{"compound": "B19 TiPd", "space_group": "Pmma, No. 51", "system": "uniaxial strain ε = -3.6% along [100]", "method": "PBEsol", "density of states within about 0.2 eV of the Fermi level [states/eV per atom]": 1.204, "mean Fermi velocity [10⁵ m/s]": 2.786, "energy relative to the unstrained cell [meV/atom]": 11.07, "uniaxial stress, positive in tension [GPa]": -6.804}
{"compound": "V2TiZr2N5", "space_group": "R3m, No. 160", "method": "SCAN+rVV10", "density of states within about 0.2 eV of the Fermi level [states/eV per atom]": 0.500}
{"compound": "FeCoIn", "space_group": "P63/mmc, No. 194", "method": "PBEsol+SOC", "density of states within about 0.2 eV of the Fermi level [states/eV per atom]": 0.886, "largest spin moment on one atom [μB]": 2.622, "largest orbital moment on one atom, in size [μB]": 0.079}
{"compound": "Y2TiLi6", "space_group": "P6/mmm, No. 191", "method": "HISS", "density of states within about 0.2 eV of the Fermi level [states/eV per atom]": 0.544, "spin polarisation near the Fermi level [%]": 11.06, "largest spin moment on one atom [μB]": 2.339}
{"compound": "PtRhCo8", "space_group": "P4/m, No. 83", "system": "(001) biaxial strain, ε∥ = +3%, ε⊥ = 0", "method": "r²SCAN", "density of states within about 0.2 eV of the Fermi level [states/eV per atom]": 0.826, "spin polarisation near the Fermi level [%]": -66.44, "largest spin moment on one atom [μB]": 2.040, "mean in-plane stress, positive in tension [GPa]": 10.76}
{"compound": "TaV2Ge2", "space_group": "P4/mbm, No. 127", "method": "LDA", "density of states within about 0.2 eV of the Fermi level [states/eV per atom]": 0.875}
{"compound": "Ti7Te", "space_group": "Fm-3m", "method": "LDA", "density of states within about 0.2 eV of the Fermi level [states/eV per atom]": 1.440}
{"compound": "LuAg2", "space_group": "P6/mmm, No. 191", "system": "at the lattice parameters of LuIn2", "method": "r²SCAN+SOC", "density of states within about 0.2 eV of the Fermi level [states/eV per atom]": 0.681, "mean Fermi velocity [10⁵ m/s]": 5.886}
{"compound": "V2TaC2", "space_group": "C2/c, No. 15", "system": "at the lattice parameters of Zr2TaC2", "method": "PBEsol", "density of states within about 0.2 eV of the Fermi level [states/eV per atom]": 0.726, "spin polarisation near the Fermi level [%]": 17.98, "shear modulus (Hill average) [GPa]": 67.89, "Young's modulus (Hill average) [GPa]": 120.4, "largest spin moment on one atom [μB]": 0.568, "Poisson's ratio (Hill average)": -0.113}
{"compound": "Fe3PtPd2Ni2", "space_group": "Amm2, No. 38", "system": "-1% equibiaxial strain in (010)", "method": "PBEsol", "density of states within about 0.2 eV of the Fermi level [states/eV per atom]": 0.794, "spin polarisation near the Fermi level [%]": -60.17, "largest spin moment on one atom [μB]": 2.963}
{"compound": "Ta7V", "space_group": "R-3m, No. 166", "method": "optB88-vdW", "density of states within about 0.2 eV of the Fermi level [states/eV per atom]": 1.425}
{"compound": "MgYCu4", "space_group": "F-43m, No. 216", "method": "PBEsol", "density of states within about 0.2 eV of the Fermi level [states/eV per atom]": 0.451, "shear modulus (Hill average) [GPa]": 49.45, "Young's modulus (Hill average) [GPa]": 128.1, "elastic constant C11 [GPa]": 156.3, "elastic constant C12 [GPa]": 78.24, "elastic constant C44 [GPa]": 57.96}
{"compound": "WTiMoS6", "space_group": "P3m1, No. 156", "method": "GFN1-xTB (tight binding)", "remark": "doubtful: it relaxed to a cell whose proportions differ from the given one's by over 8%", "density of states within about 0.2 eV of the Fermi level [states/eV per atom]": 0.460}
{"compound": "RuCuO3", "space_group": "R-3, No. 148", "system": "at the lattice parameters of FeCuO3", "method": "PBEsol", "density of states within about 0.2 eV of the Fermi level [states/eV per atom]": 0.622}
{"compound": "Hf6NiGa2", "space_group": "P-62m, No. 189", "method": "PBEsol", "density of states within about 0.2 eV of the Fermi level [states/eV per atom]": 1.026}
{"compound": "V4ZnAlC2", "space_group": "P-6m2, No. 187", "system": "uniaxial strain ε = +1% along [1-100]", "method": "PBEsol", "density of states within about 0.2 eV of the Fermi level [states/eV per atom]": 0.556, "energy relative to the unstrained cell [meV/atom]": 1.087, "uniaxial stress, positive in tension [GPa]": 3.075}